Calculated properties

compound & symmetry & case & theory & remark & result \\
\hline
triclinic In$_4$Ga$_2$As$_3$Sb$_3$ & P1, no. 1 & neutral In monovacancy (VIn) (site 3 of 4), 36-atom supercell, referenced to the pure elements & GGA-PBEsol & doubtful & E$_f$ 2.65 eV \\
Pd5In2Ge & Pbam & (100) surface, 14.0 Å film & HSE & doubtful: it includes the strain energy of another functional's geometry & γ$_{surf}$ 1.02 J/m^2 \\
tetragonal Nb$_5$Mo(1 1 0) surface & P4/mmm, no. 123 & 9.2 Å slab & GGA-PBEsol & - & work function 4.55 eV \\
Mg3AgIn12 & P4/mmm & neutral Mg vacancy (site 1 of 2), 32-atom cell & r²SCAN & - & electronic density of states near the Fermi level (within about 0.4 eV) 0.411 states/eV per atom \\
hexagonal Mo$_4$Cr$_3$ & P6/mmm, no. 191 & neutral Mo monovacancy (VMo) (14-fold site), chromium-rich, 28 atoms/cell & PET-OMat-S (machine-learned potential) & - & E$_f$ 2.71 eV \\
hexagonal diiron silicide (Fe$_2$Si) & P-62m, no. 189 & (10-10) face, 16.7 Å slab & r²SCAN & - & work function 4.66 eV \\
monoclinic SnVPtS$_6$ & Cm, no. 8 & - & HSE06+D3(BJ) & - & maximum atom-resolved spin moment 1.198 Bohr magnetons \\
tetragonal BaPt$_4$Si$_4$(0 0 1) surface & I4/m, no. 87 & 9.2 Å slab & r²SCAN & - & electronic density of states near the Fermi level (within about 0.2 eV) 0.343 states/eV per atom \\